r²SCAN run on F1 O1 Sm1 (Pnma, orthorhombic) finished: mean force-constant self-term for Sm = 251 N/m, mean force-constant self-term for O = 192 N/m, mean force-constant self-term for F = 70 N/m
r2SCAN+rVV10 run on ordered Ga0.25Al0.75Sb (P-43m, cubic) finished: mean force-constant self-term for Ga = 125 N/m, mean force-constant self-term for Al = 135 N/m, mean force-constant self-term for Sb = 149 N/m
r2SCAN+U run on Cr1 Li1 Mo2 O8 (P-1, triclinic) finished: mean force-constant self-term for Li = 38 N/m, mean force-constant self-term for Cr = 350 N/m, mean force-constant self-term for Mo = 913 N/m, mean force-constant self-term for O = 271 N/m
r²SCAN run on Ca1 O6 Ru2 (P-31m, trigonal) finished: mean force-constant self-term for Ca = 94 N/m, mean force-constant self-term for Ru = 527 N/m, mean force-constant self-term for O = 206 N/m
r²SCAN run on Cs2 O4 Zn3 (Ibam, orthorhombic) finished: mean force-constant self-term for Cs = 52 N/m, mean force-constant self-term for Zn = 171 N/m, mean force-constant self-term for O = 143 N/m
r²SCAN run on O4 Pd2 Y1 (I41/a, tetragonal) finished: mean force-constant self-term for Y = 179 N/m, mean force-constant self-term for Pd = 382 N/m, mean force-constant self-term for O = 215 N/m
r²SCAN run on Co3 Ge1 U2 (P63/mmc, hexagonal) finished: mean force-constant self-term for U = 163 N/m, mean force-constant self-term for Co = 134 N/m, mean force-constant self-term for Ge = 200 N/m
r2SCAN+U run on FeGeMoO6 (P42nm) finished: mean force-constant self-term for Fe = 234 N/m, mean force-constant self-term for Ge = 367 N/m, mean force-constant self-term for Mo = 487 N/m, mean force-constant self-term for O = 242 N/m
r2SCAN+rVV10 run on Cl8 H2 K1 V1 (P-1, triclinic) finished: mean force-constant self-term for K = 22 N/m, mean force-constant self-term for V = 210 N/m, mean force-constant self-term for H = 135 N/m, mean force-constant self-term for Cl = 102 N/m
r²SCAN run on AgFeS2 (I-42d) finished: mean force-constant self-term for Ag = 47 N/m, mean force-constant self-term for Fe = 173 N/m, mean force-constant self-term for S = 132 N/m
r2SCAN+U run on Mn1 O6 Sr2 Ta1 (P21/c, monoclinic) finished: mean force-constant self-term for Sr = 101 N/m, mean force-constant self-term for Mn = 316 N/m, mean force-constant self-term for Ta = 500 N/m, mean force-constant self-term for O = 190 N/m
r²SCAN run on H1 Na1 Se1 Zn1 (R-3m, rhombohedral) finished: mean force-constant self-term for Na = 26 N/m, mean force-constant self-term for Zn = 117 N/m, mean force-constant self-term for H = 68 N/m, mean force-constant self-term for Se = 111 N/m